r2SCAN predicts that CaNi4Si6 [I-42m] has a nearest-neighbour bond length d(Ni–Si) of 2.19 angstrom and a nearest-neighbour bond length d(Ca–Si) of 2.98 angstrom.